HSE06 on r2SCAN geometries run on amorphous In-Ga-Zn-O (In:Ga:Zn = 3:1:2), O atom (bonded to 1 In, 1 Ga and 1 Zn at 1.83 to 2.13 Å), quenched sample no. 3, free of defects (remark: such values missed their lab check; a learned potential made the glass) finished: ¹⁷O QCC (C_Q) = -5.46 MHz
RPBE//rev-vdW-DF2 run on CH3CH(CH3)NCHCH3 adsorbate on the Ni/Si-terminated NiSi(111) facet (remark: the same calculation in rev-vdW-DF2 missed its lab check) finished: E_ad (negative = bound) = -0.74 eV, E_f [CH4(g)/NH3(g)/H2(g) reference] = 4.49 eV
transition-state theory on rev-vdW-DF2//r2SCAN+rVV10 run on Si(100)-(2×1), with one H on each dimer atom, etch step (*Si)2(*SiH)SiH + NH3(g) → (*Si)(*SiH)SiH(NH2) + *SiH (NH3 breaking the Si-Si back bond), 1.18 nm² cell (remark: r2SCAN+rVV10 missed its lab check on barriers; a higher saddle may lie on the way) finished: log10 of the reaction rate per free site (s⁻¹) from the gas at 1 Torr and 25 °C = -16.6, log10 of the reaction rate per free site (s⁻¹) from the gas at 1 Torr and 250 °C = -8.5, log10 of the reaction rate per free site (s⁻¹) from the gas at 1 Torr and 600 °C = -4.0, log10 of the rate constant (s⁻¹) from the adsorbed state at 25 °C = -10.4, log10 of the rate constant (s⁻¹) from the adsorbed state at 250 °C = -1.1
r2SCAN+rVV10 run on BaZrO3 with the perovskite structure, (001)-oriented film under 0% biaxial strain, space group I4/mcm (remark: not checked against measurements; its symmetry isn't settled) finished: normalised weight w_O at the valence band edge = 0.99, normalized projection of the CBM onto Zr atoms = 0.89, normalized projection of the CBM onto Ba atoms = 0.07
DFT (r2SCAN) run on Hf0.5Zr0.5O2 in the antipolar Pbca phase with Ge substituting on 6.25% of cation sites and uncompensated V_O on 1.56% of O sites, zero stress, one Hf15Zr15Ge2O63 special quasirandom structure (SQS) (remark: not checked against measurements) finished: minimum pseudocubic lattice parameter = 5.023 Å, second-longest pseudocubic lattice parameter = 5.082 Å, largest of the three pseudocubic cell lengths = 5.240 Å
DFT-PBEsol run on Si-doped polar orthorhombic Hf0.5Zr0.5O2 (Pca2₁) with Si on 6.25% of cation sites, zero stress, one Hf15Zr15Si2O64 special quasirandom structure (SQS) (remark: not checked against measurements) finished: a-axis length = 5.283 Å, cell length b = 5.018 Å, c-axis length = 5.035 Å
r2SCAN+rVV10 run on hydroxylated m-HfO2(-111) (2.3 nm⁻² terminal OH, 2.3 nm⁻² bridging OH) with 3.1 nm⁻² adsorbed HF, 1.31 nm^2 surface supercell finished: valence band maximum of the slab's upper half relative to vacuum = -7.19 eV, E_CBM − E_vac for the slab's top half = -2.14 eV
a collision-limit estimate on PBE0-D3(BJ) run on the gas-phase reaction [LaBr3]2 → 2 LaBr3 (remark: not checked against measurements) finished: upper-bound log10 k(p→∞) at 200 °C, with k in s⁻¹ = -2.2, upper-bound log10 k(p→∞) at 300 °C, with k in s⁻¹ = 1.5, upper-bound log10 k(p→∞) at 400 °C, with k in s⁻¹ = 4.1
rev-vdW-DF2 run on reaction H2* → 2 H* on Ni-terminated δ-Ni2Si(100) (axes b < a < c) finished: transition-state H–H bond length for the bond being broken = 1.59 Å, ν‡ (magnitude of the imaginary frequency, fixed slab) = 624 1/cm, q_ads(TS), net Bader charge = -0.21 e, ZPE correction to the forward barrier = -0.10 eV
rev-vdW-DF2//r2SCAN+rVV10 run on H2O on fluorinated monoclinic ZrO2(-111) with 18.0 F/nm², adsorbed without dissociation, 0.75/nm² (remark: not checked against measurements; the surface is metastable, as it has a lower form; a bond of the surface opens) finished: energy of adsorption, negative when adsorption is favorable = -0.95 eV
RPBE//rev-vdW-DF2 run on AlI3* → AlI2* + I* on Mo(321) (remark: it probably has a faster way to split; no saddle, as the path falls straight to the products; a reactant or product has no intact minimum; further bonds break past the saddle) finished: top of the proposed energy profile, with the gas-phase reactant as the zero of energy = -3.44 eV
binary-encounter-Bethe (BEB) theory on Hartree-Fock orbitals with an ωB97M-V threshold run on gaseous ReCl, name: rhenium monochloride (remark: not checked against measurements; its ionization threshold is unsure; Hartree-Fock's electronic state may differ from DFT's; a ground state's spin is unsure) finished: Maxwellian EII rate coefficient at kT_e = 2 eV = 4.8e-16 m³/s, Maxwellian EII rate coefficient at kT_e = 3 eV = 3e-15 m³/s, Maxwellian EII rate coefficient at kT_e = 5 eV = 1.6e-14 m³/s, Maxwellian EII rate coefficient at kT_e = 10 eV = 7e-14 m³/s
harmonic transition-state theory on rev-vdW-DF2 run on surface reaction Co(CH2CHCH2)(CO)_ads → Co(CO)_ads + CH2CHCH2_ads at the Co/Si-terminated (110) surface of CoSi2 (remark: this method missed its lab check on barriers; a much lower path may exist) finished: log10(k_1/s⁻¹), forward step, T = 200 °C = -0.6, log10(k_1/s⁻¹), forward step, T = 300 °C = 1.7, log10(k_1/s⁻¹), forward step, T = 400 °C = 3.3, log10 of the site-normalized backward rate constant in s⁻¹ at unit coverages, 300 °C = -9.9
LAK on r2SCAN geometries run on amorphous In-Ga-Zn-O (In:Ga:Zn = 1:1:2), H atom (neighbours Ga at 1.60 Å (which has 3 O), In at 2.10 Å (4 O); nearest O at 2.83 and 2.84 Å) at an O vacancy holding one H (charge +1; as H on metal; the missing O was bonded to 1 In, 1 Ga and 1 Zn; nearest metals Ga at 1.6 Å, In at 2.1 Å, Zn at 2.4 Å, Zn at 3.2 Å and Zn at 3.3 Å) (remark: such values missed their lab check, which had only other elements; a learned potential made the glass) finished: ²H QCC (C_Q) = 0.081 MHz, quadrupolar asymmetry parameter η_Q = 0.16
DD-PBE0 on HSE06 geometries run on low quartz (silica), O-site vacancy complexed with a Sn-on-Si substitution, charge -1, spin 1/2, about C1 symmetry, nucleus: O with 2 Si at 1.61 to 1.63 Å, 3.76 Å from the atom with the most spin finished: ¹⁷O isotropic hyperfine coupling constant = -54.8 MHz, anisotropic ¹⁷O hyperfine coupling constant b (A∥ = a + 2b) = -8.64 MHz, ¹⁷O quadrupole coupling constant = -4.86 MHz, Voronoi atomic spin population ρ = 0.055 electrons
rev-vdW-DF2 run on single Rh adatom on bare Ti-terminated TiN(111) (remark: the same calculation in r2SCAN+rVV10 missed its lab check on metal adatoms) finished: adatom adsorption energy E_ads (gas-phase atom as zero, negative if bound) = -6.736 eV
ωB97X-D3(BJ) run on gaseous AlMe2(OH)⁻, doublet, anion of: hydroxodimethylaluminium (remark: the ion is at best metastable) finished: ZPE = 2.258 eV
DLPNO-CCSD(T)/CBS//B3LYP-D4 plus ωB97M-V/SMD solvation run on Si-O bond cleavage in Si(OH)3-OH by HF in aqueous solution, associative pathway, 2 additional explicit waters, etchant concentration 1 mol/L (remark: this method missed its lab check) finished: G(reactant complex) − G(separated reactants) at 25 °C = 27.0 kJ/mol, Gibbs energy change at 25 °C on going from the separated reactants to transition state 1 (Si-F formation accompanied by 2 H transfers) = 75.4 kJ/mol, free energy of intermediate 1 (adduct) at 25 °C with respect to the separated reactants = 61.9 kJ/mol, ΔG(separated reactants → adduct Int2) at 25 °C = 25.5 kJ/mol, TS3 free energy vs. free reactants (Si-O bond rupture, 25 °C) = 26.0 kJ/mol, relative free energy of the product complex (PC) at 25 °C, with the sum of the isolated reactants set to zero = -5.6 kJ/mol
RPBE//rev-vdW-DF2 run on AlH(CH3)2 on Al-terminated θ-CuAl2(001) with 6.8 preadsorbed CH3 per nm², cell cross-section 1.46 nm^2 (remark: the same calculation in rev-vdW-DF2 missed its lab check on clean surfaces; the surface itself rearranges; the layer rearranges into a higher form than its reference, and a lower one may exist) finished: E_ad (negative = bound) = 0.57 eV, E_ads − E_ads(clean surface), positive if weaker = 1.54 eV
PBE0-D3(BJ)//ωB97X-D3(BJ) run on gas-phase dissociative electron attachment e⁻ + Ti(OEt) → Ti⁻ + OEt (remark: not checked against measurements; a ground state's spin is unsure; a structure keeps a stray imaginary mode) finished: thermodynamic threshold (T = 0 K) = 3.71 eV
DFT (r2SCAN) run on H interstitial in amorphous In-Zn-O (In:Zn = 1:2), charge -1 (hydroxyl), O–Zn bond length 2.09 Å, O–In 2.15 and 2.16 Å, H to next O 1.67 Å (remark: a learned potential made the glass; this method's wavenumbers just missed their lab check) finished: ν_O-H (harmonic) = 3058 1/cm, R_O-H = 0.995 Å, net Bader charge of H = 0.62 e
HSE06 on r2SCAN geometries run on InGaZnO4 (amorphous), In atom (bonded to 5 O and 1 H; to 5 O without the defect; 1.79 Å from the defect) at interstitial H (charge -1; as H on metal; nearest metals Zn at 1.7 Å, In at 1.8 Å, Zn at 2.8 Å, In at 2.8 Å and Ga at 2.9 Å) (remark: such values missed their lab check, which had only other elements; a learned potential made the glass; usually not the lowest form at this charge; the sign means little, as η is near 1) finished: ¹¹⁵In C_Q = -361 MHz
a collision-limit estimate on ωB97M-V//PBE0-D3(BJ) run on gas-phase reaction SnCl2(NH2)2 → SnCl(NH2)2 + Cl (remark: not checked against measurements) finished: upper-bound log10 k(p→∞) at 200 °C, with k in s⁻¹ = -23.6, upper-bound log10 k(p→∞) at 300 °C, with k in s⁻¹ = -16.5, upper-bound log10 k(p→∞) at 400 °C, with k in s⁻¹ = -11.5
r2SCAN+rVV10 run on free-standing (112) slab of tetragonal (P42/nmc) Hf0.5Zr0.5O2 with 16 cation layers, orientation given in the axes of a 3.6 × 3.6 × 5.2 Å cell, Hf planes alternating with Zr planes, both faces clean (remark: not checked against measurements; it may have no barrier to the lower form; only metastable) finished: mean metal–ligand bond distance ⟨d⟩ in metal layer 7 numbered from the surface and averaged over the two faces = 2.152 Å, mean metal–ligand bond distance ⟨d⟩ in metal layer 8 numbered from the surface and averaged over the two faces = 2.149 Å
DFT (r2SCAN) run on bcc Mo(110) / 3 atomic planes of N-terminated rock-salt TiN(111) / fcc Cu(111) junction, layers given from bottom to top, coincidence supercell of 10:9:12 surface cells, strain ≤ 1.9%, close-packed directions rotated by 0° then 29° from one crystal to the next (remark: this method missed its lab check; an idealized interface) finished: work of adhesion of the interface between the lower Mo and the TiN layer = 8.17 J/m2, work of adhesion per unit area of the upper Cu to the TiN = 2.14 J/m2
dielectric-dependent range-separated hybrid r2SCAN run on interstitial Fe inside the layer in free-standing monolayer 2H-WS2 (remark: the same atoms are lower as another defect; such values missed their lab check) finished: transition level ε(2+/+) measured from the VBM = -0.05 eV, transition level ε(2+/+) measured down from the CBM = 2.98 eV, (+2/+1) transition level referenced to vacuum = -6.48 eV, transition level ε(+/-) measured from the VBM = 1.65 eV, transition level ε(+/-) measured down from the CBM = 1.28 eV, (+1/-1) transition level referenced to vacuum = -4.78 eV
DFT (r2SCAN) run on rhombohedral alumina (Al2O3) (space group R-3c), corundum prototype, shear system (01-12)[0-111], all other strains free to relax finished: volume strain ε_V under 1.4% applied shear strain = 0.0 %, volume strain ε_V under 3.5% applied shear strain = 0.1 %, volume strain ε_V under 7% applied shear strain = 0.3 %, volume strain ε_V under 10.5% applied shear strain = 0.5 %, volume strain ε_V under 14% applied shear strain = 1.0 %, volume strain ε_V under 17.5% applied shear strain = 2.0 %
spin-polarized r2SCAN+rVV10 on geometries relaxed without spin run on short-circuited metal-insulator-metal stack (metal: Pt(111), insulator: wurtzite Al0.67Sc0.33N(0001)), single-domain film of 12 cation layers, minority cations ordered in zigzag chains, sharp interfaces, fcc Pt electrodes strained to the film lattice (remark: the same calculation in r2SCAN+rVV10 missed its lab check; includes any change in the interface's bonding) finished: switching-induced shift of the electron injection barrier (P away from minus toward the electrode) = -0.33 eV
HSE06 on r2SCAN geometries run on amorphous In-Ga-Zn-O (In:Ga:Zn = 1:3:6), Zn atom (neighbours O at 1.93, 1.97 and 2.06 Å; nearest metal Ga at 2.97 Å; 1.91 Å from the defect) at an O vacancy (charge +1; the missing O was bonded to 1 Ga and 3 Zn; nearest metals Ga at 1.8 Å, Zn at 1.9 Å, Zn at 2.3 Å, Zn at 2.7 Å and Zn at 3.0 Å) (remark: not checked against measurements; a learned potential made the glass; the isotropic part lacks core polarization; this form is never the stable one in HSE06) finished: ⁶⁷Zn Fermi contact coupling constant = 130 MHz, smallest-magnitude principal value of the ⁶⁷Zn hyperfine tensor = 121 MHz, ⁶⁷Zn HFC tensor principal value of intermediate magnitude = 124 MHz, ⁶⁷Zn hyperfine coupling A_zz (largest-magnitude principal value) = 146 MHz
PBEsol ΔSCF on r2SCAN geometries run on beta-silicon nitride, O at an interstitial site complexed with a Mg-on-Si substitution, charge -2, atom: Mg with 4 N at 1.94 to 2.02 Å and 1 O at 2.04 Å, part of the defect (remark: such values missed their lab check, which had only other elements; the frozen core may make Mg's shifts 10 to 20% too large) finished: Mg 2p core-level shift with respect to Mg_Si in the -2 charge state = 0.21 eV
RPBE ΔSCF on r2SCAN+rVV10 geometries run on bare Ru(0001) surface, C atom (bonded to 3 H and C) of intact adsorbed EtCOOH, 0.99 nm⁻² coverage (remark: not checked against measurements; the hole is probably overscreened in this small cell) finished: C 1s XPS chemical shift from C bound to 3 H and one C in gas-phase CH3CH2COOH, with the work function of the surface before adsorption added = -0.48 eV
HSE06-D3//r2SCAN+rVV10 run on hexafluoroacetylacetone (enol) adsorbed on chlorinated rutile TiO2(110), with 2.6 terminal Cl and 2.6 bridging Cl per nm², adsorbed without dissociation, 0.87/nm² (remark: not checked against measurements; depends on the slab's thickness) finished: energy of adsorption, negative when adsorption is favorable = -1.10 eV